Formula  Case  Functional  Result
single gas-phase pair of neutral Ru and Tl atoms  for the lowest-energy unrestricted determinant found  scalar-relativistic r2SCAN  expectation value of the total spin-squared operator S² at r = 0.9 Å 0.76; expectation value of the total spin-squared operator S² at r = 1 Å 0.76; expectation value of the total spin-squared operator S² at r = 1.1 Å 0.76; expectation value of the total spin-squared operator S² at r = 1.2 Å 1.10; expectation value of the total spin-squared operator S² at r = 1.3 Å 0.87; expectation value of the total spin-squared operator S² at r = 1.4 Å 0.78
single gas-phase pair of neutral N and W atoms  for the lowest-energy unrestricted determinant found  scalar-relativistic r2SCAN  expectation value of the total spin-squared operator S² at r = 0.5 Å 0.75; expectation value of the total spin-squared operator S² at r = 0.6 Å 0.75; expectation value of the total spin-squared operator S² at r = 0.7 Å 0.83; expectation value of the total spin-squared operator S² at r = 0.8 Å 0.92; expectation value of the total spin-squared operator S² at r = 0.9 Å 3.76; expectation value of the total spin-squared operator S² at r = 1 Å 3.76
single gas-phase pair of neutral Ne and Zr atoms  for the lowest-energy unrestricted determinant found  scalar-relativistic r2SCAN  expectation value of the total spin-squared operator S² at r = 0.2 Å 0.00; expectation value of the total spin-squared operator S² at r = 0.25 Å 0.00; expectation value of the total spin-squared operator S² at r = 0.3 Å 0.00; expectation value of the total spin-squared operator S² at r = 0.35 Å 0.00; expectation value of the total spin-squared operator S² at r = 0.4 Å 0.00; expectation value of the total spin-squared operator S² at r = 0.45 Å 0.00
single gas-phase pair of neutral B and Br atoms  for the lowest-energy unrestricted determinant found  scalar-relativistic r2SCAN  expectation value of the total spin-squared operator S² at r = 1.5 Å 0.00; expectation value of the total spin-squared operator S² at r = 1.6 Å 0.00
single gas-phase pair of neutral As and Kr atoms  for the lowest-energy unrestricted determinant found  scalar-relativistic r2SCAN  expectation value of the total spin-squared operator S² at r = 3.5 Å 3.75; expectation value of the total spin-squared operator S² at r = 3.75 Å 3.75
single gas-phase pair of neutral Zr and Au atoms  for the lowest-energy unrestricted determinant found  scalar-relativistic r2SCAN  expectation value of the total spin-squared operator S² at r = 0.35 Å 0.75; expectation value of the total spin-squared operator S² at r = 0.4 Å 3.76; expectation value of the total spin-squared operator S² at r = 0.45 Å 3.76; expectation value of the total spin-squared operator S² at r = 0.5 Å 8.75; expectation value of the total spin-squared operator S² at r = 0.6 Å 8.75; expectation value of the total spin-squared operator S² at r = 0.7 Å 3.77
an isolated pair of neutral Cs and Pb atoms  lowest electronic state found, spin-unrestricted  scalar-relativistic r2SCAN  expectation value of the total spin-squared operator S² at r = 0.9 Å 1.76; expectation value of the total spin-squared operator S² at r = 1 Å 0.76; expectation value of the total spin-squared operator S² at r = 1.1 Å 0.76; expectation value of the total spin-squared operator S² at r = 1.2 Å 0.76; expectation value of the total spin-squared operator S² at r = 1.3 Å 0.76; expectation value of the total spin-squared operator S² at r = 1.4 Å 0.76
single gas-phase pair of neutral Mg and W atoms  for the lowest-energy unrestricted determinant found  scalar-relativistic r2SCAN  expectation value of the total spin-squared operator S² at r = 0.25 Å 2.02; expectation value of the total spin-squared operator S² at r = 0.3 Å 2.03; expectation value of the total spin-squared operator S² at r = 0.35 Å 2.02; expectation value of the total spin-squared operator S² at r = 0.4 Å 2.02; expectation value of the total spin-squared operator S² at r = 0.45 Å 2.04; expectation value of the total spin-squared operator S² at r = 0.5 Å 6.00
single gas-phase pair of neutral B and Ar atoms  for the lowest-energy unrestricted determinant found  scalar-relativistic r2SCAN  expectation value of the total spin-squared operator S² at r = 1.3 Å 0.76; expectation value of the total spin-squared operator S² at r = 1.4 Å 0.76; expectation value of the total spin-squared operator S² at r = 1.5 Å 0.76; expectation value of the total spin-squared operator S² at r = 1.6 Å 0.76; expectation value of the total spin-squared operator S² at r = 1.8 Å 0.76; expectation value of the total spin-squared operator S² at r = 2 Å 0.76
an isolated pair of neutral Ar and Br atoms  lowest electronic state found, spin-unrestricted  scalar-relativistic r2SCAN  expectation value of the total spin-squared operator S² at r = 3 Å 0.75
single gas-phase pair of neutral Al and Co atoms  for the lowest-energy unrestricted determinant found  scalar-relativistic r2SCAN  expectation value of the total spin-squared operator S² at r = 1.6 Å 2.10; expectation value of the total spin-squared operator S² at r = 1.8 Å 2.22; expectation value of the total spin-squared operator S² at r = 2 Å 2.15
single gas-phase pair of neutral Ne and Ir atoms  for the lowest-energy unrestricted determinant found  scalar-relativistic r2SCAN  expectation value of the total spin-squared operator S² at r = 0.6 Å 0.77; expectation value of the total spin-squared operator S² at r = 0.7 Å 0.77; expectation value of the total spin-squared operator S² at r = 0.8 Å 0.93; expectation value of the total spin-squared operator S² at r = 0.9 Å 1.05; expectation value of the total spin-squared operator S² at r = 1 Å 0.79; expectation value of the total spin-squared operator S² at r = 1.1 Å 0.76
single gas-phase pair of neutral As and Xe atoms  for the lowest-energy unrestricted determinant found  scalar-relativistic r2SCAN  expectation value of the total spin-squared operator S² at r = 0.3 Å 3.76; expectation value of the total spin-squared operator S² at r = 0.35 Å 0.75; expectation value of the total spin-squared operator S² at r = 0.4 Å 3.75; expectation value of the total spin-squared operator S² at r = 0.45 Å 3.75; expectation value of the total spin-squared operator S² at r = 0.5 Å 1.75; expectation value of the total spin-squared operator S² at r = 0.6 Å 8.75
an isolated pair of neutral C and Ge atoms  lowest electronic state found, spin-unrestricted  scalar-relativistic r2SCAN  expectation value of the total spin-squared operator S² at r = 0.125 Å 0.00; expectation value of the total spin-squared operator S² at r = 0.15 Å 0.00; expectation value of the total spin-squared operator S² at r = 0.2 Å 0.00; expectation value of the total spin-squared operator S² at r = 0.25 Å 0.00; expectation value of the total spin-squared operator S² at r = 0.3 Å 0.00; expectation value of the total spin-squared operator S² at r = 0.35 Å 0.00
an isolated pair of neutral Cr and Fe atoms  lowest electronic state found, spin-unrestricted  scalar-relativistic r2SCAN  expectation value of the total spin-squared operator S² at r = 0.5 Å 2.01; expectation value of the total spin-squared operator S² at r = 0.6 Å 2.01; expectation value of the total spin-squared operator S² at r = 0.7 Å 2.02; expectation value of the total spin-squared operator S² at r = 0.8 Å 2.02; expectation value of the total spin-squared operator S² at r = 0.9 Å 2.02; expectation value of the total spin-squared operator S² at r = 1 Å 2.02
single gas-phase pair of neutral Kr and Cs atoms  for the lowest-energy unrestricted determinant found  scalar-relativistic r2SCAN  expectation value of the total spin-squared operator S² at r = 1.3 Å 3.76; expectation value of the total spin-squared operator S² at r = 1.4 Å 0.82; expectation value of the total spin-squared operator S² at r = 1.5 Å 1.05; expectation value of the total spin-squared operator S² at r = 1.6 Å 0.75; expectation value of the total spin-squared operator S² at r = 1.8 Å 0.75; expectation value of the total spin-squared operator S² at r = 2 Å 0.75